Calculated properties

Compound  Symmetry  System  Theory  Remark  Result  experiment
SbB3O6  C2  -  PBEsol  -  static permittivity 8.9  -
ordered In$_{0.75}$Ga$_{0.25}$P  Cm  +1% uniaxial strain along [001]  r²SCAN  -  volume 24.4 Å³/atom  -
low quartz (SiO$_2$)  -  -1.5% biaxial strain in the (0001) plane, other dimensions held  non-SCC DFTB (tight binding)  -  lowest optical phonon at the zone centre (negative if imaginary) 118.4 cm⁻¹  -
Heusler VMn$_2$Al  Fm-3m  -  PBEsol  doubtful  volume 11.8 Å³/atom  -
AgBSi  P63/mmc  -  r²SCAN  -  density of states within about 0.2 eV of the Fermi level 0.140 states/eV per atom  -
Cd$_2$Hg$_2$SeTe$_3$  R3m  -0.75% biaxial strain in the (0001) plane  r²SCAN  -  strain normal to the (0001) plane 0.629 %  -
zinc-blende InP  -  +1.5% uniaxial strain along [110]  RPBE  -  mean electron mass 0.05 m_e  unstrained InP (F-43m): electron mass = 0.077 m_e (conductivity)
ordered AlSe$_{0.5}$S$_{0.5}$  P-3m1  on the lattice of Ga2SeS  LDA  without LO-TO splitting  top optical phonon 479 cm-1  -